* V_O + H near the interface of a-Al2O3 on bixbyite In2O3(001), at a depth of 1.2 Å in amorphous Al2O3 from interface 1: TASK (remark: one site in one model; shallow levels aren't counted; the passivant doesn't stay bonded at the defect; includes a wider rearrangement of the stack; its depth differs with its charge) lowest-energy charge state when the Fermi level lies at the valence band edge of bixbyite In2O3 3 e, equilibrium charge state (EF at the CBM of bixbyite-type In2O3) 1 e